GaInSe2 in #187, S substituting for Se (S_Se) (site 2 of 4), 1 in 24; optB88-vdW (remark: doubtful: it includes the strain energy of another functional's geometry); substitution energy E_sub: -0.34 eV
antiperovskite Ca3SnO in Pm-3m, Bi substituting for Sn, 1 in 8; vdW-DF-cx (remark: doubtful); substitution energy E_sub: -0.04 eV
Ga3Zr5 in #193, Hf substituting for Zr (Hf_Zr) (8-fold site), 1 in 20; DFT-PBEsol; substitution energy E_sub: 0.13 eV
Cr3InMg2S8 in #166, P substituting for S (P_S) (next to 3 Cr and 1 Mg), 1 in 16; DFT (r2SCAN) (remark: not the ground state); substitution energy E_sub: 2.62 eV
rock-salt SrO, Ti substituting for Sr (Ti_Sr), 1 in 16; MACE-MPA-0 (machine-learned potential); substitution energy E_sub: 1.68 eV
MnLu2Se4 in #141, Ca substituting for Lu (Ca_Lu), 1 in 8; DFT (r2SCAN) (remark: doubtful: it includes the strain energy of another functional's geometry); substitution energy E_sub: 1.53 eV
Al1 Cl6 Cs2 Rb1 in #225, Rb-site K, sublattice concentration 1/4; hybrid DFT (HSE06); substitution energy E_sub: -0.10 eV
AgScBa2O4 in #123, Ti substituting for Sc (Ti_Sc), 1 in 4; hybrid DFT (HSE06) (remark: doubtful: it includes the strain energy of another functional's geometry); substitution energy E_sub: 1.05 eV